HF2⁻-mediated Si–Ge bond scission in the SiGe model cluster Si(GeH3)(OH)2-GeH3 in water, associative pathway, 3 additional explicit waters, etchant concentration 1 mol/L; r2SCAN-D4/SMD//B3LYP-D4 (remark: this method missed its lab check; ωB97M-V's barriers for Ge and SiGe are far above those from measured etch rates); Gibbs energy barrier at 25 °C (largest rise from the reactants or any minimum reached first) 47.6 kJ/mol; log10 of the Eyring rate per bond in s⁻¹ (25 °C, 1 mol/L of etchant) 4.5
HCl-induced splitting of the Si–N bond in a water-solvated silicon nitride cluster (Si(NH2)2(OH)-NHSiH3), 3 extra explicit H2O, [preassociated etchant] = 1 M, associative mechanism; ωB97M-V/SMD//B3LYP-D4 (remark: this method missed its lab check; probably overstates the barrier, as another protonated group would leave first; ωB97M-V's Si-N barriers are far below those from measured etch rates); Gibbs energy barrier at 25 °C (largest rise from the reactants or any minimum reached first) 103.0 kJ/mol; log10 of the Eyring rate per bond in s⁻¹ (25 °C, 1 mol/L of preassociated etchant) -5.3
aqueous cleavage of the Si-O bond of Si(OSiH3)2(CH3)-OSiH3 (a cluster model of a low-k organosilicate) by NH2OH (by its O), associative pathway, 3 additional explicit waters, etchant concentration 1 mol/L; ωB97M-V/SMD//B3LYP-D4 (remark: this method missed its lab check); Gibbs energy barrier at 25 °C (largest rise from the reactants or any minimum reached first) 97.9 kJ/mol; log10 of the Eyring rate per bond in s⁻¹ (25 °C, 1 mol/L of etchant) -4.4; log10 of the second-order Eyring rate constant per bond in L mol⁻¹ s⁻¹ (25 °C, dilute limit) -4.4
water attack facilitated by H3PO4(aq) on the SiN_x model cluster Si(NH2)F2-N(SiH3)2 with rupture of the Si–N bond, associative pathway, 3 additional explicit waters, etchant concentration 1 mol/L; r2SCAN-D4/SMD//B3LYP-D4 (remark: this method missed its lab check; probably overstates the barrier, as another protonated group would leave first; ωB97M-V's Si-N barriers are far below those from measured etch rates); Gibbs energy barrier at 25 °C (largest rise from the reactants or any minimum reached first, even off the path) 52.7 kJ/mol; log10 of the Eyring rate per bond in s⁻¹ (25 °C, 1 mol/L of etchant) 3.6